Calculations on body-centered tetragonal ZnO with LDA yield a formation energy of -1.61 eV per atom. Measurements on ZnO (zincite, P63mc) find a formation enthalpy of -348.3 kJ/mol (298 K).

Calculations on HfTi2SiO8 (space group Pm) (-1.5% uniaxial strain along [010]) with r²SCAN yield a volume of 10.2 Å³ per atom.

With PBE, we obtain for tetragonal Pt₂CuAl₆ (space group I4/mmm, no. 139) (+1.5% isotropic strain within the (001) plane) a volume of 17.3 Å³ per atom.

With PBE+D4, we obtain for rhombohedral CdSiN₂ (space group R3m, no. 160) a formation energy of -0.21 eV per atom.